* a single W adatom on Mo(110) with Au in a quarter of its top layer: transition-state theory on r2SCAN+rVV10 (remark: not checked against measurements; the adatom is metastable, as it's lower once it enters or rearranges the surface; the added element's arrangement is assumed; the prefactor is assumed, and may be tenfold off) rate per path of exchange with a surface atom (25 °C) 0.00067 s⁻¹, rate per path of exchange with a surface atom (100 °C) 0.89 s⁻¹, rate per path of exchange with a surface atom (250 °C) 3200 s⁻¹, rate per path of exchange with a surface atom (400 °C) 300000 s⁻¹
* rutile TiO2, defect pair of the O vacancy and Al on the Ti site, charge +1: r2SCAN Bader charge of O (one atom 3.5 Å from the defect's centre) -1.20 e, Bader charge of O (mean over 2 atoms 4.8 Å from the defect's centre) -1.11 e
* CHCHNH* → CHCHN* + H* on the Ni/Si-terminated NiSi(010) surface (lattice parameters b < a < c): rev-vdW-DF2 (remark: this method missed its lab check) activation barrier from the adsorbed reactant 1.17 eV
* an extra Br atom in amorphous TiSi, in one cell, at the most stable site, with nearby atoms Ti 2.53, Ti 2.56, Ti 2.56, Ti 2.62, Ti 2.70, Ti 2.71, Ti 3.23 Å away, without zero-point energy: r2SCAN (remark: not checked against measurements; a site's energy may be too low, if the glass itself settled; a most stable site has a host atom moved to another place, and a lower one may have been missed; a learned potential made the glass) solution energy at the most stable site (per atom, from Br2 gas) 0.24 eV
* a single Mn adatom at a B step (with a triangular microfacet) of Re(0001): transition-state theory on RPBE with r2SCAN+rVV10's prefactor (remark: the same calculation in r2SCAN+rVV10 missed its lab check on barriers) rate per path of hopping along the step's foot (25 °C) 9.2e+08 s⁻¹, rate per path of hopping along the step's foot (100 °C) 4e+09 s⁻¹, rate per path of hopping along the step's foot (250 °C) 2.1e+10 s⁻¹, rate per path of hopping along the step's foot (400 °C) 5.4e+10 s⁻¹
* clean p(2×2)-reconstructed Ge(100) surface with asymmetric dimers, band of the antisymmetric C-H stretch of CH3 bonded to N (the lower in wavenumber of 2 such; one mode per cell) at the reacting site after the step Hf(NEtMe)4 → Hf(NEtMe)3* + NEtMe*, 1.3 nm² cell: rev-vdW-DF2 (remark: not checked against measurements; the product may have lower forms) infrared intensity (per cell, field normal to the surface) 0.4 km/mol
* monoclinic ZrO2 (P21/c), Mo on Zr's site, charge 0, spin 1, about C1 symmetry, nucleus: Zr with 7 O at 2.05 to 2.28 Å, 3.43 Å from the atom with the most spin: DD-PBE0 on HSE06 geometries (remark: hardly checked against measurements for such a metal; the isotropic part is numerically unsure by about 3 MHz; the isotropic part lacks core polarization) isotropic ⁹¹Zr hyperfine coupling a -4.74 MHz
* Sr-W co-doped m-Hf0.5Zr0.5O2 (P21/c), 6.25 cat% Sr and 6.25 cat% W, stress-free, one quasi-random Hf14Zr14Sr2W2O64 cell: r2SCAN+rVV10 (remark: not checked against measurements) energy relative to the polar Pca21 phase -19.3 meV per formula unit
* a-InGaZnO4 functionalized with OH at 6.9 groups/nm², surface O atom (bonded to Ga and In, and to Ta of the adsorbate; 0.6 Å below the adsorbate-free surface's top heavy atom) beside the adsorbed product of the step O-H* + O-Ta(NMe2)4* → (O)2Ta(NMe2)3* + HNMe2 (earlier: Ta(NMe2)5 binds at O-H and loses NMe2 as HNMe2), coverage 0.86 per nm²: PBEsol ΔSCF on r2SCAN+rVV10 geometries (remark: its lab check passed, but had no case like this; one small patch, and a learned potential made the glass; the surface is metastable, as it has a lower form; the product may have lower forms) core-level O 1s binding energy (from the vacuum level of the adsorbate-free surface, calibrated to one measured line) 535.56 eV, core-level O 1s binding-energy shift (relative to the substrate's own line) 0.91 eV
* Zn/Si co-doped rocksalt Al0.75Sc0.25N with 4.17% Zn and 4.17% Si on the cation sites, stress-free, one quasi-random Al32Sc12Si2Zn2N48 cell: r2SCAN+rVV10 effective coordination number of Al 5.8, mean bond length of Al 2.053 Å, effective coordination number of Sc 5.9, mean bond length of Sc 2.154 Å, effective coordination number of Zn 5.8, mean bond length of Zn 2.167 Å
* MoP (#187), N interstitial defect, most stable site, N next to 1 P and 3 Mo, host P displaced off the lattice sites, N taken from N2 gas: r2SCAN (remark: not checked against measurements) solution energy (without zero-point energy) 2.49 eV, solution energy (with zero-point energy) 2.54 eV
* HfO2 (amorphous, surface OH: 6.7 nm⁻²), band of the O-H stretch of OH bonded to two Hf (2 modes per cell) at the reacting site before the step O-H* + MoO2Cl2 → O-MoO2Cl* + HCl, 1.2 nm² cell: rev-vdW-DF2 (remark: one small patch, and a learned potential made the glass) mean length of the stretching bonds 0.972 Å
* hydrogen interstitial defect in a-In-Mg-O, In/Mg = 5/1, 18 sampled sites that can trap electrons, Fermi level at the conduction band minimum: DD-PBE0 (remark: a learned potential made the glass; not checked against measurements) share of sites whose stable charge is +1 100 %
* indium cluster containing 6 atoms, supported on platinum(111), unreacted with the surface: r2SCAN+rVV10 (remark: this method missed its lab check; a larger cell may hold a lower, longer shape; the program warned about an electronic state) energy of the heaped or upright form less the flat-lying form 1.40 eV
* Ni3Si (#221), L12 structure, in tension along [111], other stresses relaxed: r2SCAN (remark: not checked against measurements; in r2SCAN an instability sets in before the peak) engineering tensile strain at the peak stress 20 %
* unpassivated Co(0001) surface, reaction SiCl4 → SiCl3* + Cl* (dissociative adsorption), 0.84 nm² cell: r2SCAN+rVV10 (remark: not checked against measurements) adsorption energy before reaction (negative if bound) -0.54 eV, reaction energy (from the separated reactants to the product, at the best site found) -2.43 eV
* ordered Hf0.5Zr0.5O2 (#7), defect pair of W on the Hf site and Ga on the Hf site, polar orthorhombic phase, Hf and Zr in alternate (001) planes, charge -2, spin 3/2, about C1 symmetry, nucleus: Zr with 7 O at 2.04 to 2.25 Å, 3.43 Å from the atom with the most spin: DD-PBE0 on HSE06 geometries (remark: hardly checked against measurements for such a metal; the isotropic part is numerically unsure by about 3 MHz; the isotropic part lacks core polarization) isotropic ⁹¹Zr hyperfine coupling a -5.48 MHz
* a shorted capacitor of wurtzite Al0.75Y0.25N (0001) between Mo(110) electrodes, 8 cation planes thick, ordered alloy with zigzag chains of the rarer cation, bcc Mo strained to fit the film, single domain: r2SCAN+rVV10 (remark: this method missed its lab check; the electrode is strained by up to 5.1%; an interface reacted; includes any change in the interface's bonding) change in the electron barrier on polarization switching (pointing away from the electrode minus toward it) -0.73 eV, effective screening length -0.027 Å
* amorphous oxide of In and Ga in the atomic ratio 3:1, O atom (bonded to 4 In; 3.14 Å from the defect) at interstitial H (charge -1; as H on metal; nearest metals In at 1.8 Å, In at 2.1 Å, In at 2.3 Å, In at 2.8 Å and In at 3.5 Å): LAK on r2SCAN geometries (remark: such values missed their lab check; a learned potential made the glass; usually not the lowest form at this charge) quadrupole coupling C_Q of ¹⁷O 3.05 MHz
* parallel-plate capacitor of wurtzite-type Al0.67Sc0.33N(0001) with both W(110) plates grounded, 8 cation planes thick, ordered alloy with zigzag chains of the rarer cation, bcc W strained to fit the film, abrupt single-domain model, with 1 N added for each outermost cation at its top interface, polarized toward the top interface: HSE06 band edges on the r2SCAN+rVV10 line-up (remark: this method missed its lab check) electron barrier (interface that the polarization points away from) 1.36 eV, electron barrier (interface that the polarization points toward) 2.27 eV, hole barrier (interface that the polarization points away from) 2.94 eV, hole barrier (interface that the polarization points toward) 2.04 eV
* ordered Ga0.125Al0.875N (#8), Li on the Al site, an ordered alloy, on the 2a site with 4 N neighbours at a mean 1.90 Å: r2SCAN (remark: a lower state may be missing) unpaired electrons (charge -1) 1, unpaired electrons (charge -2) 0.0
* HfS2 in space group P-3m1 doped to 6.2×10²⁰ cm⁻³ with Cl on the S sublattice (2.08% of sites), bulk layered crystal, periodic array of neutral dopants, at the undoped r2SCAN+rVV10 lattice, no spin-orbit coupling: LAK on r2SCAN+rVV10 geometries (remark: the same calculation in HSE06 missed its lab check) calculated change in the band gap on doping (between the host-like band edges) 0.035 eV
* H atom transfer from adsorbed CH3CH(CH3)N to the Al-terminated Ni2Al3(10-11) surface, leaving CH3C(CH3)N*: harmonic transition-state theory on rev-vdW-DF2 (remark: this method missed its lab check on barriers) log10 of the forward rate constant in s⁻¹ (200 °C) 7.5, log10 of the forward rate constant in s⁻¹ (300 °C) 8.4, log10 of the forward rate constant in s⁻¹ (400 °C) 9.1, log10 of the backward rate constant in s⁻¹ (300 °C, per site at unit coverages) 8.3
* vapor-phase oxidative addition (OA) step Rh(CH2CHCH2)(CO) + H2S → RhH(CH2CHCH2)(SH)(CO): PW6B95-D3(BJ)//ωB97X-D3(BJ) (remark: the same calculation in ωB97M-V missed its lab check on transition metals' reaction enthalpies) reaction enthalpy at 298 K -82.2 kJ/mol